monolayer WS2 capped with amorphous HfO2, W atom (bonded to 5 S at 2.37 to 2.42 Å; 2.4 Å from the defect's centre; 3.0 Å into the monolayer WS2 from the other interface) at an S vacancy (charge -1; spin moment 1 μB; 1.5 Å into the monolayer WS2 from the interface) in a stack by PBEsol ΔSCF on HSE06+D3(BJ) geometries (remark: atoms' shifts narrowly missed their lab check; one small model of the interface) -> W 4f core-level shift in the initial-state approximation, with respect to the same atom in the absence of the defect -0.72 eV, core-hole screening contribution to the W 4f shift with respect to the same atom in the absence of the defect -0.07 eV